First-principles data

r²SCAN predicts that O_i in a-In-Zn-O (In:Zn = 2:1) (at a site where it rests at charge 0 as a peroxide ion, with O bonded to In at 2.16 Å, In at 2.36 Å, In at 2.43 Å, In at 2.57 Å, and O bonded to In at 2.20 Å, In at 2.31 Å) (remark: a learned potential made the glass; not checked against measurements, and a related check on crystals missed; a single hole may be bound too weakly; one site in one model; a lower form of another sort isn't counted) has an Ec − ε(2-/-) of 0.77 eV and an ε(2-/-) − Ev of 0.05 eV.
HSE06 (relaxed in HSE06) gives H_i in a-In-Sn-Zn-O (In:Sn:Zn = 1:1:1) (sample #1, 150 atoms) (remark: a learned potential made the glass; not checked against measurements; the RPA puts such levels lower in energy) an Ec − E(+1/-1) between the ground-state sites of the two charge states (q = -1: hydride only) of -1.32 eV and a CTL (+1/-1) depth from the CBM, most stable site at each charge of -0.99 eV.
DD-PBE0 predicts that oxygen vacancy (V_O) in amorphous indium yttrium oxide with In:Y = 5:1 (avg. over sites) (remark: a learned potential made the glass; not checked against measurements; some of its traps are shallow in r2SCAN, and may ionise in a larger cell; leaves out sites that trap nothing; at some sites another trap is over 1 eV lower) has an Ec − ε(0/2+) of -0.09 eV, a position of the +2/0 charge-state transition below the conduction band bottom, once each charge state has taken any downhill hop of -0.20 eV and a thermodynamic +2/0 transition level measured down from the CBM, both charges on a single site of 0.24 eV.
HSE predicts that missing oxygen atom in amorphous In-Ga-Zn oxide with In, Ga and Zn in the atomic ratio 2:1:3 (avg. over sites) (remark: a learned potential made the glass; not checked against measurements; the RPA puts such levels lower in energy; leaves out sites that trap nothing, so probably too deep for the whole film; some of its traps are shallow in r2SCAN, and may ionise in a larger cell) has an Ec − ε(0/2+) of -0.31 eV.